When a Cl atom (bonded to Al; one of 3 alike) of intact adsorbed AlCl3 on a-Si₃N₄ terminated by F (4.3 nm⁻²) and NH (4.3 nm⁻²) (coverage = 0.86/nm2) is calculated with r²SCAN+rVV10 (remark: one small patch, and a learned potential made the glass; the surface is metastable, as it has a lower form), the length of the Cl–Al bond is 2.14 angstrom and the height h above the top non-H atom of the adsorbate-free slab is 1.1 angstrom. We ran r²SCAN+rVV10 on a Cl atom (bonded to Al of the surface) of reacted SiMe3Cl (split into C3H9Si (on O) and Cl (on Al)) on hydroxylated α-Al2O3(0001), with 5.1 terminal OH and 5.1 bridging OH per nm² (coverage 0.73 per nm²) (remark: other products may be lower) and found that its Cl–Al bond length to the surface is 2.13 angstrom and its height h above the top non-H atom of the adsorbate-free slab is 0.4 angstrom. When a Cl atom (bonded to Al, and to Si of the surface) of intact adsorbed AlMe2Cl on pristine Si₀.₅Ge₀.₅(100) with buckled dimers in a p(2×2) arrangement (coverage = 0.82/nm2) is calculated with r²SCAN+rVV10 (remark: one random arrangement of the alloy; at best metastable, as a reacted form is lower), the length of the Cl–Al bond is 2.45 angstrom, the Cl–Si bond length to the surface is 2.23 angstrom and the height h above the top non-H atom of the adsorbate-free slab is 1.4 angstrom.